Simulation summary

[r2SCAN ΔSCF on r2SCAN+rVV10 geometries] α-cristobalite SiO2(101) with 4.9 single silanols per nm², O atom (in C4H10GaO3; bonded to C and O) of the adsorbed product of the step O-GaEt2* + O3 → O-GaEt(CH2CH2-OOOH)* (earlier: GaEt3 binds at O-H and loses Et as C2H6), coverage 0.61 per nm² (remark: its lab check passed, but had no case like this; the product may have lower forms): O 1s initial-state shift vs. the substrate line = 1.32 eV
[r2SCAN ΔSCF on r2SCAN+rVV10 geometries] pristine tantalum (110) substrate, Al atom (in C2H5Al; bonded to 2 C, and to 3 Ta of the surface) of reacted AlMe2Cl (split into C2H5Al (on Ta), H (on Ta) and Cl (on Ta)), coverage 0.81 per nm² (remark: not checked against measurements; other products may be lower): ΔBE(Al 2p3/2) vs. Al bonded to 2 C and Cl in AlMe2Cl(g) (adsorbate-free surface work function added) = -3.13 eV, initial-state part of the Al 2p3/2 shift (relative to Al bonded to 2 C and Cl in gaseous AlMe2Cl, after adding the adsorbate-free surface's work function) = 0.31 eV, final-state (screening) part of the Al 2p3/2 shift (relative to Al bonded to 2 C and Cl in gaseous AlMe2Cl, after adding the adsorbate-free surface's work function) = -3.44 eV
[PBEsol] Ni3Al (trinickel aluminide) (space group Pm-3m), L12 structure, in tension along [111], other stresses relaxed (remark: past the first instability in PBEsol): shortest Ni–Ni bond length at peak stress among bonds present in the unstrained crystal = 2.42 Å, longest Ni–Ni bond length at peak stress (bonds as defined in the unstrained crystal) = 2.90 Å, smallest nickel–aluminum separation at maximum stress between atoms that were neighbours at zero strain = 2.42 Å, d_max(Ni–Al) at peak stress over pairs that are neighbors at zero strain = 2.90 Å
[r2SCAN] a-In-Zn-O (cation ratio In:Zn = 1:3), O atom (bonded to 1 In and 3 Zn at 1.95 to 2.25 Å), defect-free, quenched sample 7 (remark: such values missed their lab check; a learned potential made the glass): ¹⁷O QCC (C_Q) = -2.61 MHz, electric field gradient asymmetry parameter = 0.45